{"formula": "Al5GeP4", "sg": "I-4", "xc": "DFT (PBEsol)", "average volume per atom [Å³ per atom]": 21}
{"formula": "Mg26Cd9SnTe36", "sg": "P-4m2", "xc": "HSEsol", "formation enthalpy [eV atom⁻¹]": -0.9}
{"formula": "Na2PtSi", "sg": "I4/mmm", "xc": "r2SCAN+rVV10", "formation enthalpy [eV atom⁻¹]": 0.1}
{"formula": "Rb2(NO2)Br", "sg": "Pmc21", "xc": "HSE06+D3", "calculated min. direct gap [eV]": 4.47, "calculated band-gap energy (incl. SOC) [eV]": 4.41, "ρ_calc [g/cm^3]": 3.57, "energy relative to competing phases [meV per atom]": 10}
{"formula": "CsFe14Co12Ga4", "sg": "P4/mmm", "xc": "r2SCAN meta-GGA", "remark": "the magnetic order is undecided", "net magnetization [Bohr magnetons per atom]": 2.1}
{"formula": "In4ZrS8", "sg": "R3m", "xc": "r2SCAN+rVV10", "net magnetization [Bohr magnetons per atom]": 0.0}
{"formula": "RbSrCl3", "sg": "R-3", "xc": "r2SCAN+rVV10", "ρ_calc [g/cm^3]": 2.63, "energy relative to competing phases [meV per atom]": 61, "energy of cohesion [eV atom⁻¹]": 3.97}
{"formula": "ScZr3C4", "sg": "Pm-3m", "case": "(100) surface", "xc": "the study of adsorption in HSE06 (starting from r2SCAN's structures)", "remark": "on one of two sides that nearly tie", "HSE06 adsorption energy of H [eV]": -1.57}